Computed values

Task: estimate the r2SCAN result for Ba2Cd(HPO4)2(H2PO4)2 [P21/c].
Answer: mean Bader charge (Ba) 1.72 e, mean Bader charge (Cd) 1.47 e, mean Bader charge (H) 0.67 e, mean Bader charge (P) 3.87 e and mean Bader charge (O) -1.52 e

Task: estimate the r2SCAN result for CaNi5As2 [Immm].
Answer: mean Bader charge (Ca) 1.38 e, mean Bader charge (Ni) -0.07 e and mean Bader charge (As) -0.52 e

Q: What does r2SCAN give for Hf2CuZn [Fm-3m]?
A: The mean Bader charge (Hf) is 1.21 e, the mean Bader charge (Cu) is -1.25 e and the mean Bader charge (Zn) is -1.17 e.

Q: What does r2SCAN give for PtIn7GeO8 [F-43m]?
A: The mean Bader charge (Pt) is -1.42 e, the mean Bader charge (In) is 1.36 e, the mean Bader charge (Ge) is 2.41 e and the mean Bader charge (O) is -1.31 e.

Task: estimate the r²SCAN+rVV10 result for NaSbBr4 [C2/c].
Answer: mean Bader charge (Na) 0.88 e, mean Bader charge (Sb) 1.42 e and mean Bader charge (Br) -0.57 e

Task: estimate the r2SCAN result for La3YAu4 [P4/mmm].
Answer: mean Bader charge (La) 1.48 e, mean Bader charge (Y) 1.75 e and mean Bader charge (Au) -1.55 e

Task: estimate the r2SCAN result for TaV5Ir2 [P-4m2].
Answer: mean Bader charge (Ta) 0.74 e, mean Bader charge (V) 0.81 e and mean Bader charge (Ir) -2.40 e

Task: estimate the r2SCAN result for Ta5Al2Sn [Fmmm].
Answer: mean Bader charge (Ta) 0.21 e, mean Bader charge (Al) -0.04 e and mean Bader charge (Sn) -0.96 e

Task: estimate the r2SCAN result for TiTaP [Pnma].
Answer: mean Bader charge (Ti) 1.25 e, mean Bader charge (Ta) 0.51 e and mean Bader charge (P) -1.76 e

Q: What does r2SCAN give for V2Au3 [P4/nmm]?
A: The mean Bader charge (V) is 1.10 e and the mean Bader charge (Au) is -0.73 e.

Task: estimate the r2SCAN result for CaCo2B6 [Immm].
Answer: mean Bader charge (Ca) 1.38 e, mean Bader charge (Co) 0.28 e and mean Bader charge (B) -0.32 e

Task: estimate the r²SCAN+U result for MnSO4 [F-43m].
Answer: mean Bader charge (Mn) 1.65 e, mean Bader charge (S) 4.18 e and mean Bader charge (O) -1.46 e

Task: estimate the r2SCAN result for IrIn6 [P4/mmm].
Answer: mean Bader charge (Ir) -1.30 e and mean Bader charge (In) 0.22 e

Task: estimate the r2SCAN result for La5Ni2Au5 [C2/m].
Answer: mean Bader charge (La) 1.51 e, mean Bader charge (Ni) -0.54 e and mean Bader charge (Au) -1.29 e

Task: estimate the r²SCAN+U result for SrLaMnRuO6 [Pc].
Answer: mean Bader charge (Sr) 1.62 e, mean Bader charge (La) 2.16 e, mean Bader charge (Mn) 1.62 e, mean Bader charge (Ru) 2.03 e and mean Bader charge (O) -1.24 e

Q: What does r2SCAN give for La2ZnSn [P4/mmm]?
A: The mean Bader charge (La) is 1.20 e, the mean Bader charge (Zn) is -0.88 e and the mean Bader charge (Sn) is -1.52 e.